adsorbed H2 on Rh(111) (cyclopentadienyl precoverage 1.3 nm⁻²), simulation cell of 1.57 nm² in the surface plane by rev-vdW-DF2 (remark: it may split as it lands) => closest H(ads)–Rh(surf) contact 1.66 Å, H-H bond length of the adsorbed species 0.97 Å